- Zn₂PtO₄ (space group #13): r2SCAN total magnetic moment per atom 0.00 μ_B/atom